formula; space group; theory; electron band mass [m_0]
Sr₂Ba₂P₂O; I4/mmm, tetragonal; r2SCAN+rVV10; 0.29
NpAc₂Rb₃Se₆; C2/m, monoclinic; r2SCAN+rVV10; 0.62
NaBaZrF7; Pnma; DFT (r2SCAN); 16.00
TlAg2AlSe4; I-4; r2SCAN+rVV10; 0.10
ThH₂Br₂; R-3m, rhombohedral; r2SCAN+rVV10; 2.20
Th₂CdN₂Se₂; P4₂/nmc, tetragonal; DFT (r2SCAN); 0.29
CaPbO3; Pnma; DFT (r2SCAN); 0.49
ScY₂Cs₃S₆; C2/m, monoclinic; r2SCAN+rVV10; 0.53